First-principles data

Compound, System, Method, Remark, pre-reaction complex (PRC) formation energy from the free gas molecule and the empty glass host [eV]
amorphous SiO2 with one OH group to six Si (modelled as Si36O75H6), "reaction Si-O + HCl → Si-Cl + H-O of one molecule with one Si-O bond, at one 1.64 Å bond picked as typical, with the attacked Si bonded to 4 O, and the leaving O to 2 Si at an angle of 132° to the bond", r²SCAN+rVV10, not checked against measurements; the glass is a bond-switching model; includes a lasting rearrangement of the glass, -0.26
"hydrogenated amorphous silicon carbide (a-SiC:H, 42 at.% H, Si40C44H60 cell)", "reaction Si-CH3 + NH3 → Si-NH2 + CH4 of one molecule with one Si-CH3 bond, at one 1.87 Å bond picked for a low transition state, with the attacked Si bonded to 1 H and 3 C, and the leaving C to 3 H and 1 Si at angles of 107°, 112° and 114° to the bond", r²SCAN+rVV10, not checked against measurements; the glass is a bond-switching model, -0.09